Computed values

Task: estimate the PBE result for ordered SnS$_{1.25}$Te$_{0.75}$ (R3m).
Answer: mass density 4.950 g cm⁻³, mean nearest-neighbour distance 2.706 Å, cell parameter a 7.755 Å, length of lattice vector c 19.67 Å and mean bond length at the Te site for 3-fold coordination 2.978 Å

Task: estimate the PBE result for a (11$\bar{2}$0)-oriented surface of CuYOTe (P3m1) (8.0 Å thick film).
Answer: mean nearest-neighbour distance 2.276 Å, film thickness (nucleus to nucleus) 7.846 Å and shortest interatomic distance 2.051 Å

Q: What does PBE give for a neutral O vacancy (site 3 of 3) in NaCo5O3F5 (Cm) (28-atom cell) (remark: not the ground state)?
A: The average outward breathing displacement of the defect's nearest neighbours is -0.097 Å and the largest displacement of a host atom is 0.240 Å.

Q: What does PBEsol give for a neutral Ti vacancy in rutile TiO2 (P42/mnm) (24-atom cell) (remark: doubtful: the moment doesn't fit the electron count, so bands are partly filled on this k-mesh)?
A: The total magnetization of the cell is 3.696 μB and the maximum atom-resolved spin moment is 0.586 μB.

Q: What does vdW-DF give for a neutral H interstitial in Li2MgMn3O8 (R-3m) (28-atom cell)?
A: The total magnetization of the cell is 17 μB and the maximum atom-resolved spin moment is 2.697 μB.

Task: estimate the PBE result for VTiO$_{4}$ (Cm).
Answer: formation energy per atom -2.69 eV atom⁻¹

Task: estimate the PBEsol result for AlSc$_{3}$Y$_{2}$La$_{2}$O$_{12}$ (P$\bar{4}$) (remark: doubtful: the cell and its end members may not have kept one structure).
Answer: enthalpy of mixing ΔH$_{mix}$ from the I$\bar{4}$2m end members LaYAl$_{2}$O$_{6}$ and LaYSc$_{2}$O$_{6}$ 8.905 meV/atom

Q: What does PBEsol give for GaVO$_{3}$ (R32)?
A: The atomic volume is 9.8 Å³ per atom.

Q: What does HSE06@PBE give for ordered Ga$_{0.125}$Al$_{0.875}$P (Pm)?
A: The calculated widest DOS gap near the Fermi level E$_{F}$ is 2.484 eV and the calculated HOMO-LUMO gap is 2.484 eV.

Q: What does PBE give for the (110) surface of RuFe2Ni (P4/mmm) (4.2 Å film)?
A: The mean nearest-neighbour distance is 2.442 Å, the film thickness (nucleus to nucleus) is 2.268 Å and the shortest interatomic distance is 2.423 Å.

Q: What does HSE03 give for selenium substituting for iodine in ScBaO$_{2}$I (C2/c) (1 out of 6)?
A: The calculated widest DOS gap near the Fermi level E$_{F}$ is 2.350 eV, the calculated HOMO-LUMO gap is 0.990 eV, the total magnetization of the cell is 1 μB and the maximum atom-resolved spin moment is 0.725 μB.

Task: estimate the r2SCAN result for phosphorus substituting for oxygen (next to 2 Al and 1 Sc) in Al$_{2}$ScGaO$_{6}$ (Imm2) (1 out of 24).
Answer: total magnetization of the cell 1 μB and maximum atom-resolved spin moment 0.311 μB

Q: What does PBE+D3(BJ) give for a neutral Li interstitial in Ge3Si3N8 (P-6) (28-atom cell, from the pure elements) (remark: doubtful: it includes the strain energy of another functional's geometry)?
A: The formation enthalpy is 1.07 eV.

Task: estimate the LDA result for a neutral H interstitial in HfZrTi2S8 (P3m1) (36-atom cell) (remark: doubtful: the moment doesn't fit the electron count, so bands are partly filled on this k-mesh).
Answer: total magnetization of the cell 0.518 μB and maximum atom-resolved spin moment 0.117 μB

Q: What does PBE give for Zr$_{2}$TiSiO$_{8}$ (C2/m)?
A: The mass density is 4.784 g cm⁻³, the mean nearest-neighbour distance is 1.902 Å, the cell parameter a is 9.297 Å, the b-axis lattice constant is 6.154 Å, the length of lattice vector c is 4.688 Å and the conventional unit cell angle β is 90.76 °.

Q: What does PBE give for PbGeO4 (Cmmm)?
A: The atomic volume is 12.1 Å³ per atom.

Task: estimate the r2SCAN result for SbTaS$_{2}$Se$_{2}$ (P$\bar{6}$m2).
Answer: DOS near E$_{F}$ (about ±0.4 eV) 0.517 states/eV per atom

Q: What does SevenNet-l3i5 (machine-learned potential) give for AlZnSrSi$_{2}$ (P3m1)?
A: The elastic tensor component C$_{44}$ is 13.96 GPa, the isotropic Poisson ratio (VRH) is 0.332, the isotropic aggregate V$_{P}$ is 4.864 km/s, the polycrystalline shear wave velocity is 2.439 km/s and the Debye temperature derived from elastic moduli is 287.3 K.

Task: estimate the PBEsol result for GaBNSb (P3m1).
Answer: formation energy per atom 0.06 eV atom⁻¹

Task: estimate the WC result for TiSi (Cmmm).
Answer: DOS near E$_{F}$ (about ±0.2 eV) 0.549 states/eV per atom

Q: What does r2SCAN give for a (010)-oriented surface of ordered W$_{0.5}$Mo$_{0.5}$Ge$_{0.5}$Si$_{1.5}$ (Amm2) (9.2 Å thick film)?
A: The γ$_{surf}$ is 2.21 J m-2.

Task: estimate the r²SCAN+D4 result for neutral interstitial selenium in trigonal Se (P3$_{1}$21) (vs. pure elements, 27 atoms/cell) (remark: doubtful: it includes the strain energy of another functional's geometry).
Answer: formation enthalpy 1.29 eV

Task: estimate the r2SCAN result for In$_{3}$Au$_{3}$Zr$_{2}$ (P$\bar{4}$m2).
Answer: atomic volume 20.1 Å³ per atom

Q: What does AM05 give for neutral antisite silicon on the carbon sublattice in Si$_{2}$CGe (R3m) (vs. pure elements, 28 atoms/cell) (remark: doubtful: it includes the strain energy of another functional's geometry)?
A: The formation enthalpy is -0.26 eV.

Task: estimate the PBE+D3(BJ) result for a 2D sheet of 1T-SnSe$_{2}$ (P$\bar{3}$m1) (5 layers thick).
Answer: valence band maximum below the vacuum level 5.81 eV

Task: estimate the PET-OMat-S (machine-learned potential) result for Sc$_{2}$YN$_{3}$ (P$\bar{3}$m1) (remark: without LO-TO splitting).
Answer: maximum zone-center phonon frequency (no LO-TO splitting) 606 cm^-1

Q: What does r2SCAN give for antimony substituting for tellurium (next to 3 Cd and 1 Mn) in MnCd$_{3}$Te$_{4}$ (Pmm2) (1 out of 16)?
A: The total magnetization of the cell is 1 μB and the maximum atom-resolved spin moment is 4.390 μB.

Task: estimate the PBEsol result for Sc4InAl2GaN8 (P2/m).
Answer: electron effective mass 0.26 m_e

Task: estimate the PBEsol result for ordered In$_{0.6}$Al$_{0.4}$P$_{0.4}$As$_{0.6}$ (Cm).
Answer: bulk elastic modulus 67 GPa

Task: estimate the r²SCAN+rVV10 result for a (110)-oriented surface of ScLi (P4/mmm) (12.5 Å thick film).
Answer: DOS near E$_{F}$ (about ±0.2 eV) 1.216 states/eV per atom

Task: estimate the PBEsol result for sulfur substituting for chlorine in Sr$_{2}$H$_{2}$ClBr (P4mm) (1 out of 4).
Answer: cell parameter a 4.121 Å, length of lattice vector c 7.021 Å, ⟨d⟩ from the doped site to its 14 NNs 3.291 Å and relative variation of the volume per atom 0.074 %

Task: estimate the HSE06 result for RuAs$_{4}$ (P2$_{1}$/c).
Answer: calculated minimum direct energy gap 0.967 eV